DFT results

At the r²SCAN level, YScAl2N4 (Cmmm) (remark: doubtful: the cell and its end members may not have kept one structure) shows an alloy formation enthalpy from the Cmmm parent compounds YSc3N4 and YAl3N4 of 181.0 meV atom⁻¹. At the GGA-PBEsol level, a neutral O-site vacancy in Na2NiO2 (P-3m1) (35-atom host supercell) shows an average nearest-neighbor outward relaxation at the defect site of -0.001 angstrom and a largest atomic shift in the host crystal of 0.196 angstrom. At the GGA-PBEsol level, the (101) surface of Fe2B (I4/mcm) (6.4 Å film) shows a density of states within about 0.2 eV of the Fermi energy of 0.836 states/eV per atom, a spin polarization P close to the Fermi level of -34.75 % and a largest single-site spin moment (m_max) of 2.353 Bohr magnetons. At the LAK level, a neutral Te-site vacancy (site 7 of 9) in a sheet of Bi5SbTe9 (30-atom host supercell) (remark: doubtful) shows an E_vac − E_VBM of 4.99 eV. According to GGA-PBEsol, a slab model of the (110) surface of iron rhodium (thickness ≈ 10 Å, Mn substituted for the outermost Fe) has a magnetic moment per atom of 2.18 μ_B/atom. According to MACE-MPA-0 (machine-learned potential), the (010) surface of Ga4AlAs5 (Cm) (film thickness 6.1 Å) has a surface energy per unit area of 0.60 J/m². According to DFT-LDA, Sc2Ge2Se3S2 (P-3m1) has a ΔH_f of -1.11 eV per atom. According to PBE+D3(BJ), HfPt3Se8 (P2/m) has a ΔH_f of -0.57 eV per atom. At the HSE06@PBE level, the (110) surface of zinc-blende gallium(III) arsenide (F-43m) (film thickness 14.2 Å) shows a calculated minimum direct band gap of 1.307 eV. When bulk GaAs (F-43m) is measured, the band gap is 1.42 eV (300 K, bulk). At the r2SCAN+D3(BJ) level, Lu substituting for Ba in tetragonal BaO2 (I4/mmm) (1 in 8) shows a total spin moment per cell of 1 Bohr magnetons and a largest single-site spin moment (m_max) of 0.476 Bohr magnetons. According to PET-OMat-S (machine-learned potential), a neutral H interstitial in CdO (Fm-3m) (32-atom cell, Cd-rich) has a ΔE_f of 0.45 eV. At the PET-OMat-S (machine-learned potential) level, neutral interstitial C in rock-salt zirconium mononitride (54-atom supercell, Zr-rich conditions) shows a ΔE_f of 4.09 eV.